First-principles data

tetragonal AgMgPO₄ [I4̄] by DFT (r2SCAN) => Ag RMS displacement per axis at 0 K 0.049 Å, Mg RMS displacement per axis at 0 K 0.053 Å, P RMS displacement per axis at 0 K 0.044 Å, O RMS displacement per axis at 0 K 0.063 Å